Calculated properties

An O atom (bonded to 2 In, 1 Ga and 1 Zn; 3.60 Å from the defect) at an O vacancy (charge 0; the missing O was bonded to 2 In, 1 Ga and 1 Zn; nearest metals Ga at 1.5 Å, Zn at 1.8 Å, In at 2.0 Å, In at 2.5 Å and Zn at 3.3 Å) in melt-quenched amorphous InGaZnO₄ (quench rate 3 K/ps) was studied in HSE06 on r²SCAN geometries (remark: such values missed their lab check; a learned potential made the glass), where its quadrupole coupling C_Q of ¹⁷O equals 3.22 MHz.
An O atom (bonded to 2 In and 1 Ga; 3.37 Å from the defect) at interstitial H (charge +1; as a hydroxyl; nearest metals Ga at 2.3 Å, Ga at 2.3 Å, Ga at 2.5 Å, Ga at 2.9 Å and In at 3.2 Å) in amorphous oxide of In and Ga in the atomic ratio 1:1 was studied in HSE06 on r²SCAN geometries (remark: such values missed their lab check; a learned potential made the glass; the sign means little, as η is near 1), where its quadrupole coupling C_Q of ¹⁷O equals 5.22 MHz.
Within DFT-r2SCAN, an O atom (bonded to 3 Ga at 1.80 to 2.03 Å) in Ga₂O₃ with an amorphous structure (quenched, defect-free, sample ID 1) (remark: such values missed their lab check; a learned potential made the glass; the sign means little, as η is near 1) is found to have a quadrupole coupling C_Q of ¹⁷O of 3.08 MHz and a field-gradient asymmetry η of 1.